Computed values

crystal; system; functional; remark; Fermi-level-independent charge state within the band gap of Si [e]
a Si dangling bond (backed by two Si and one O) with added F near the interface of HfSiO4 on Si(001); 0.7 Å into the Si from interface 1, the upper (001) face of Si against HfSiO4; HISS; "one site in one model; shallow levels aren't counted; a lower structure may be missing"; 0.00
a regular Si-Si bond with added 2 Cl near the interface of SiO2 on Si(001) (model 2); 1.9 Å into the Si from interface 1; HISS; "one site in one model; shallow levels aren't counted; its depth differs with its charge"; 0.00